AgZrPO5 (C2/c, No. 15) / MACE-MPA-0 (machine-learned potential) / atomic volume 14 Å³ per atom